DFT results

Compound & Symmetry & Theory & Remark & Average volume per atom [Å3/atom] \\
\hline
ordered In0.5Al0.5N & Pna21 & r2SCAN meta-GGA & - & 12.7 \\
TaMnCoGa & F-43m & DFT (PBEsol) & - & 12.6 \\
Ti3TaCo4Si4 & Pmm2 & HSE06 hybrid DFT & - & 12.8 \\
Ti6CuTe2 & P-62m & PET-OMAD-S (machine-learned potential) & - & 17.1 \\
Zr2ScFe2Cu & I4mm & r2SCAN meta-GGA & - & 16.1 \\
MgPt4Ni3Pd & Fmm2 & EAM (force field) & - & 14.1 \\
Sr2GaSiN & P21/m & SOGGA11 & - & 24.5 \\
La3Pt2NiZnSn2 & Amm2 & DFT (PBEsol) & - & 21.8 \\
Ba2SeTe & R-3m & r2SCAN meta-GGA & - & 40.2 \\
Al2B3As3Sb2 & Imm2 & DFT (PBEsol) & - & 18.7 \\
Cu4ZnCdSn2S8 & C2 & HSE06 hybrid DFT & - & 20.9 \\
NaAgTa2N4 & I-4 & PET-OMAD-S (machine-learned potential) & - & 14.8 \\
Mg3La3Ir2Au & P-62m & PET-OMAD-S (machine-learned potential) & - & 22.5 \\
CdZn2Te3 & Imm2 & bond-order (force field) & - & 29.4 \\
PuGe3 & Pm-3m & SevenNet-0 (machine-learned potential) & not the ground state & 17.9 \\
Rb3TlTa2S2Br10 & Pmm2 & r2SCAN meta-GGA & - & 32.3 \\